* a Si dangling bond (backed by two O and one Si) near the interface of SiO2 on Si(001) (model 2), 0.9 Å into the amorphous SiO2 from interface 1, total charge 0, reaction: Si-H + NH3 → Si-NH2 + H2: RPBE (remark: one path at one site in one model; not checked against measurements) relative energy of the initial configuration (zero: neutral passivated defect alone + gaseous NH3) 0.32 eV, transition-state energy ETS referenced to the isolated neutral passivated dangling bond and NH3(g) 1.61 eV, EFS relative to isolated neutral passivated site + NH3(g) 0.99 eV